Fe$_{2}$P$_{2}$O$_{7}$ in P2$_{1}$/c, (010)-oriented surface, 14.7 Å thick film by r²SCAN+rVV10 => E$_{vac}$ − E$_{VBM}$ 4.18 eV
Eu$_{2}$O$_{2}$S in P$\bar{3}$m1 by r2SCAN => mean density of states in a window of roughly ±0.2 eV centred on E$_{F}$ 0.672 states/eV per atom, spin polarization P close to the Fermi level 99.99 %, highest spin magnetic moment among all atomic sites 6.101 μ_B